Calculated properties

optB88-vdW//rev-vdW-DF2 run on the reaction BHOC(CH3)(CHC(CH3)(O))* → BOC(CH3)(CHC(CH3)(O))* + H* on Ni(111) (remark: the same calculation in rev-vdW-DF2 missed its lab check) finished: activation barrier from the adsorbed reactant = 0.26 eV
optB88-vdW//rev-vdW-DF2 run on reaction Ru(tmm)(CO)3* → Ru(CO)3* + tmm* on Ru(0001) precovered with 10.1 O per nm², 1.59 nm² cell, tmm: trimethylenemethane (remark: the same calculation in rev-vdW-DF2 missed its lab check on clean surfaces' barriers; the barrier may be far too high, as the path may not begin at the reactant's lowest pose; DFT didn't follow the whole path) finished: activation barrier from the adsorbed reactant = 1.66 eV, energy of the transition state relative to the gas-phase reactant = 0.22 eV